Calculated properties

compound & functional & Mo-Cl distance in the transition state (breaking bond) [Å] & magnitude of the transition state's imaginary frequency (rigid slab) [cm-1] & net Bader charge on the adsorbate in the transition state [e] & zero-point correction to the forward barrier [eV] \\
\hline
loss of one Cl atom from adsorbed MoO$_{2}$Cl to the Mo(111) surface, leaving MoO$_{2}$* and Cl* & rev-vdW-DF2 & 3.59 & 48 & -1.99 & -0.02 \\